First-principles data

SrRhGe3 in I4mm, tetragonal by HSE06 hybrid DFT => density of states within about 0.4 eV of the Fermi level 0.318 states/eV per atom
V3Ni4Si4 in Immm, orthorhombic by BLYP => density of states within about 0.4 eV of the Fermi level 0.843 states/eV per atom